Calculated properties

GGA-PBEsol gives tetragonal Ba2ZrSnO6 in P4/mmm (remark: doubtful) a hole mass (harmonic mean over directions) of 1.095 m_e.

GLLB-SC gives monoclinic MgZnSe2 in Cm (-1.2% uniaxial deformation along [001]) a hole mass (harmonic mean over directions) of 0.465 m_e.

GGA-PBE gives a two-dimensional crystal of Sn3Se5S a hole mass (harmonic mean over directions) of 0.409 m_e.

TASK gives trigonal ZrS2 (zirconium(IV) sulfide) in P-3m1 a hole mass (harmonic mean over directions) of 0.699 m_e.

GGA-PBE gives orthorhombic GeHf2O6 in C222 (remark: doubtful) a hole mass (harmonic mean over directions) of 2.857 m_e.

PBE+D3 gives theta-aluminium oxide in C2/m a hole mass (harmonic mean over directions) of 3.924 m_e.

GGA-PBEsol gives rhombohedral GeSi7 in R3m a hole mass (harmonic mean over directions) of 0.201 m_e.

r²SCAN predicts that monoclinic InGaO3 in Cm (+0.8% uniaxial deformation along [001]) has a hole mass (harmonic mean over directions) of 1.897 m_e, an energy relative to the unstrained cell of 0.363 meV/atom and a uniaxial stress, positive in tension of 1.236 GPa.